Calculated properties

crystal & space group & system & functional & remark & result \\
\hline
aluminum arsenide & F-43m & lattice As atom given an initial recoil energy, bonded to 4 Al, 144-atom cell at 0 K, kicked about 3° off [111], 68° from pointing at a bonded neighbour, on a line that passes 2.1 Å from the Al atom 4.2 Å ahead, one trajectory after a recoil of 14.3 eV & RPBE on r2SCAN geometries & not checked against measurements & potential energy over the perfect crystal's (at the trajectory's highest frame) 11.11 eV \\
amorphous mixed oxide of indium, gallium and zinc in the atomic proportions 1:2:1 & - & O atom (bonded to 3 In and 1 Ga; 3.82 Å from the defect) at an O vacancy with one H 3.9 Å away (charge -1; as H on metal; the missing O was bonded to 2 Ga and 1 Zn; the metals nearest to the vacant site are Ga at 1.3 Å, Ga at 2.1 Å, In at 2.1 Å, Ga at 3.3 Å and Ga at 3.4 Å) & r2SCAN & such values missed their lab check; a learned potential made the glass; metals trap two of the electrons, and in HSE06 such forms are almost never as stable as charge +1 & quadrupole coupling C_Q of ¹⁷O 1.61 MHz; field-gradient asymmetry η 0.64 \\
amorphous Ga2O3 & - & Ga atom (bonded to 5 O; to 4 O without the defect; 3.87 Å from the defect) at an O vacancy holding one H (charge +1; as H on metal; the missing O was bonded to 3 Ga; nearest metals Ga at 1.6 Å, Ga at 2.8 Å, Ga at 3.0 Å, Ga at 3.1 Å and Ga at 3.3 Å) & LAK on r2SCAN geometries & such values missed their lab check; a learned potential made the glass & quadrupole coupling C_Q of ⁷¹Ga 21.9 MHz \\
H-saturated 3C-SiC(001) (2×1) surface & - & reaction SiCl2(g) + H* → SiHCl2* (insertion in a surface bond) at a surface Si atom, 1.52 nm² cell & rev-vdW-DF2//r2SCAN+rVV10 & not checked against measurements & activation barrier (from the adsorbed state) 0.66 eV; transition-state energy (relative to the separated reactants) 0.27 eV; reverse barrier 1.70 eV; overall barrier (largest rise from any state to a later one) 0.66 eV \\